gaseous SnCl2I2⁺, doublet, cation of: dichlorodiiodotin / ωB97X-D3(BJ) / zero-point energy correction: 0.106 eV / lowest vibrational frequency in the harmonic approximation: 57 1/cm / highest normal-mode frequency (harmonic): 456 1/cm
gaseous CoS2, name: cobalt disulfide / ωB97M-V//ωB97X-D3(BJ) (remark: a ground state's spin is unsure) / sulfur 3p content of the orbital vacated by vertical electron removal: 97 % / rms radius of the hole orbital for vertical ionization: 2.4 Å
GaSb (gallium antimonide) (space group F-43m, No. 216), glide on (111) with slip vector 1/6[11-2], glide set, n = 10×10²⁰ cm⁻³ / HSE06 on r2SCAN geometries (remark: not checked against measurements; the cell has little or no gap) / γ_usf with in-plane atomic positions held fixed and relaxation along the plane normal: 1121 mJ/m² / generalized stacking fault energy (GSFE) at the end of the slip path, relaxed only normal to the fault plane: 35.0 mJ/m²
amorphous In-Zn oxide (In:Zn = 5:1), In atom (bonded to 5 O at 2.04 to 2.27 Å), defect-free, quenched sample 1 / DFT (r2SCAN) (remark: such values missed their lab check, which had only other elements; a learned potential made the glass) / C_Q (e²qQ/h) of ¹¹⁵In: 276 MHz / electric-field-gradient (EFG) asymmetry η: 0.36
amorphous form of InGaZnO4, Ga atom (with a share of the trapped electrons; neighbours O at 1.88, 1.91 and 1.93 Å; nearest metal Ga at 2.70 Å; 3.1 Å from the defect) at interstitial H (charge -1; as a hydroxyl; nearest metals Zn at 2.6 Å, Zn at 2.7 Å, In at 2.7 Å, Ga at 3.1 Å and Ga at 3.3 Å) / DFT (r2SCAN) (remark: a learned potential made the glass; metals trap two of the electrons, and in HSE06 such forms are almost never as stable as charge +1; includes a lasting rearrangement of the glass) / s-electron gain inside the atomic sphere vs. the same atom with no defect: 0.13
GaF3(01-12) surface at a six-coordinate site, reaction Ga* + 3 F* + Sn(acac)2(g) → Ga vacancy + GaF2(acac)(g) + SnF(acac)(g) at a top Ga atom (originally bonded to 6 F), 2.01 nm^2 surface supercell / RPBE//r2SCAN+rVV10 (remark: r2SCAN+rVV10 missed its lab check on which materials etch) / total reaction energy per atom removed: 0.76 eV
silicon (100) surface in the 2×1 reconstruction with one chlorine atom bonded to each dimer atom, C atom (in C2H4; bonded to 2 H and C, and to Si of the surface; one of 2 alike) of reacted C2H4 (inserted into a surface Si-Si bond), areal coverage of 0.85 per square nanometer / PBEsol ΔSCF on r2SCAN+rVV10 geometries (remark: other products may be lower) / C 1s core ionization energy (relative to the vacuum level of the surface with no adsorbate, calibrated using one experimental peak): 289.52 eV
RuAl (space group Pm-3m), W on Ru's site / DFT (PBEsol) (remark: not checked against measurements) / ΔEf relative to the most stable W site (Ru-rich limit set by E_f = 0 for a native defect): 3.31 eV / ΔEf relative to the most stable W site (Al-rich limit set by E_f = 0 for a native defect): 1.03 eV / formation energy relative to the most stable W site, at the midpoint of the chemical potential range: 2.17 eV
Al3Nb (niobium trialuminide) (space group I4/mmm, No. 139), off-stoichiometric, +0.2 at.% Al, Strukturbericht D0_22 / RPBE + transition-state theory with r2SCAN vibrations (remark: the same calculation in r2SCAN missed its lab check on diffusion in compounds; leaves out a mechanism that could be faster; a lower path may exist) / activation energy for net-transport (non-tracer) diffusion of Nb in the basal plane at 300 °C: 4.18 eV / log10 of the mass-transport (not tracer) diffusion coefficient of Nb in cm²/s at 100 °C in the basal plane: -58.2 / log10 of the mass-transport (not tracer) diffusion coefficient of Nb in cm²/s at 300 °C in the basal plane: -38.6 / log10 of the mass-transport (not tracer) diffusion coefficient of Nb in cm²/s at 400 °C in the basal plane: -33.1
unsupported (110) nanosheet comprising 8 cationic layers of m-Hf0.5Zr0.5O2 (P21/c), Hf/Zr alternating plane by plane, after adsorption of 1 H2O per side per 38 Å² cell / r2SCAN+rVV10 (remark: the same calculation in HSE06 missed its lab check; sensitive to the arrangement of H; the k-mesh can miss a band edge) / bulk-referenced ionization potential on the side with the higher vacuum level: 6.94 eV / bulk-based ionization potential (IP) of the surface with lower E_vac: 6.85 eV
CH(a) + O(a) → OH(a) + C(a) step at the rhodium (211) surface / r2SCAN+rVV10//rev-vdW-DF2 (remark: the same calculation in rev-vdW-DF2 missed its lab check; the slab's lower magnetic state isn't used) / reaction barrier referenced to the separately adsorbed reactants: 1.02 eV
V_O + 2 N (replacing 2 O beside the vacancy) near the a-InGaZnO4/a-SiO2 interface (model no. 2), z = 2.3 Å into amorphous InGaZnO4, with z = 0 at interface 1 / TASK (remark: one site in one model; a nearby site is lower; a lower state of another sort isn't counted; the defect moves or rebonds away from this site; includes a wider rearrangement of the stack; an unsure charge correction; its depth differs with its charge; the same calculation in HSE06 missed its lab check) / Et − Ev (+4/0), a-InGaZnO4: 1.39 eV
TiSi2 (Strukturbericht C54), (011) twin boundary, S on Si site, 1.13 nm² of boundary area per solute atom, cell axes in order of increasing length a, b, c / DFT (r2SCAN) (remark: not checked against measurements) / ΔW_sep per solute atom (Rice-Wang), as-cleaved solute site, negative for embrittlement: -1.75 eV / change in work of separation per unit area (solute left in its as-cleaved position): -0.25 J/m^2 / energy to transfer the solute from a substitutional site in bulk TiSi2 to the free-surface site where cleavage leaves it: -1.70 eV
single adatom of Cu on the Ru(0001) substrate capped with one pseudomorphic Al layer / transition-state theory on r2SCAN+rVV10 (remark: not checked against measurements; the added element's arrangement is assumed) / rate constant k_hop(25 °C) per path, easiest direction: 9.6e+10 s⁻¹
V_O–S complex near the a-HfO2/a-InGaZnO4 interface, z = 0.8 Å into amorphous InGaZnO4, with z = 0 at interface 1 / HISS (remark: one site in one model; shallow levels aren't counted; the passivant doesn't stay bonded at the defect; includes a wider rearrangement of the stack) / stable charge state at the VBM of amorphous InGaZnO4: 4 e / q at EF = E_CBM of amorphous InGaZnO4: 0.00 e
freestanding (001)-oriented tetragonal ZrO2 (P42/nmc) thin film with a thickness of 6 cation layers, Miller indices referred to a 3.6 × 3.6 × 5.2 Å cell, under -1.5% biaxial strain, clean surfaces / HSE06 on r2SCAN+rVV10 geometries (remark: not checked against measurements) / γ_surf (mean of both faces, relative to the equally strained crystal): 1.2 J/m^2 / energy relative to the unstrained bulk monoclinic (P21/c) phase: 442.2 meV per cation / excess energy of the equally strained parent bulk over the zero-strain bulk monoclinic polymorph (P21/c): 116.4 meV per cation / magnitude of the vacuum potential step across the slab: 0.00 eV